DFT results

When Be2Zn2STe3 [R3m] is calculated with revM11, the theoretical bandgap energy is 6.8 eV.